Hf-Os-Ir compound Hf4Os3Ir in Im-3m, no. 229 by r2SCAN => shear modulus G 92 GPa, Young modulus 244 GPa